Calculated properties

r²SCAN run on InGa (P4/mmm) finished: theoretical band-gap energy = 0.0 eV
r²SCAN run on CuPtRhTa (F-43m) finished: electronic density of states near the Fermi level (within about 0.2 eV) = 0.697 states/eV per atom, mean carrier speed at the Fermi energy = 3.929 10⁵ m/s